When the band of the symmetric Si-H stretch of SiH3 bonded to Ge (2 modes per cell) at the reacting site after the step Si2H6(g) → SiH3* + SiH3* (at the two atoms of one dimer (bare Ge and bare Ge)) on Si(001)-(2×1):H surface (termination intact outside the sites involved) (cell area 2.4 nm²) is calculated with r²SCAN+rVV10 (remark: the product may have lower forms), the mean harmonic wavenumber weighted by IR intensity is 2201 cm^-1, the anharmonic wavenumber estimated from a Morse potential is 2124 cm^-1 and the harmonic wavenumber ν̃ of the deuterated analogue (D instead of H) is 1566 cm^-1.

When the band of the bend of OH bonded to Si (mixed with the motion of the slab's own bonds; Si-O stretch of OH bonded to Si; the higher in wavenumber of 2 such; 3 modes per cell) at the reacting site before the step O-H* + HfBr4 → O-HfBr3* + HBr on hydroxylated α-cristobalite SiO2(101) (single silanols, 4.9 OH/nm²) (cell area 1.6 nm²) is calculated with DFT-PBEsol (remark: such values missed their lab check in r2SCAN+rVV10), the mean harmonic wavenumber weighted by IR intensity is 991 cm^-1.